ordered Cd₀.₇₅Hg₀.₂₅F₂ (Pm) by HSE06 hybrid DFT (remark: doubtful: it includes the strain energy of another functional's geometry) → E_mix (ref. HgF₂ and CdF₂, both Pnma) 1.181 meV/atom